Simulation summary

Crystal & Case & Functional & Remark & ΔE from the pre-impact slab and free projectile to the relaxed slab and everything that left it, at rest [eV] \\
\hline
F-passivated 2×1 Si(100) surface with each dimer atom capped by a single F & one impact of a neutral 50 eV Ar atom, incident at 75° from the normal, on a line that passes 1.24 Å from F 1.5 Å above the top and 0.74 Å from F 1.5 Å above the top, slab at 0 K & r2SCAN meta-GGA & not checked against measurements; one trajectory, not a mean & 1.24 \\